Computed values

formula  space group  system  method  computed band-gap energy [eV]
GaAl₆BN₈  F-43m, no. 216  P = 4.5 GPa  HSE06  4.5